Simulation summary

La on Hf's site in a stack of amorphous HfO2 and amorphous SiO2 between TiN(001) electrodes with 1.7 more O per nm², 8.7 Å from the electrode's outer plane at interface 1 (with the amorphous HfO2) and 3.5 Å from the boundary between the oxides, in the amorphous HfO2, at a site bonded to 7 O, 8.6×10¹³ per cm² by r2SCAN (remark: one site in one model) => charge state q(E_F = E_F,electrode) -1 e, electron transfer to the electrode from the defect (QTAIM/Bader), number of electrons -0.42, Bader charge on La 2.11 e, minimum bond length at the La atom (La–O bond) 2.310 Å